compound; case; functional; remark; energy change from the stoichiometric interface (relative to O2 and H2 at 0 K, uncorrected) [eV per OH added]
a shorted capacitor of polar (Pca21) Hf0.5Zr0.5O2 (001) between W(110) electrodes; 8 cation planes thick, ordered alloy, bcc W strained to fit the film, abrupt single-domain model, polarization counted from cubic fluorite, with 1/2 O added and 1/2 H added for each outermost cation at its top interface, polarized toward the top interface; r2SCAN+rVV10; "not checked against measurements; includes any change in the interface's reconstruction"; -4.55
short-circuited Mo(110)/Hf0.5Zr0.5O2(001)/Mo(110) capacitor with a polar Pca2_1 film; 8 cation planes thick, ordered alloy, bcc Mo strained to fit the film, abrupt single-domain model, polarization counted from cubic fluorite, with 1/2 O added and 1/2 H added for each outermost cation at its top interface, polarized toward the top interface; RPBE on r2SCAN+rVV10 geometries; "not checked against measurements; includes any change in the interface's reconstruction"; -3.55